When CdSr2Si2O7 [P-42_1m] is calculated with r2SCAN meta-GGA, the electron DOS mass is 0.47 mₑ, the electron effective mass in the lightest direction is 0.44 mₑ, the electron effective mass in the heaviest direction is 0.55 mₑ, the energy separation to the next conduction band at the CBM is 2.18 eV, the m*_DOS,h is 4.05 mₑ and the effective hole mass m_h* along the direction of smallest mass is 1.50 mₑ.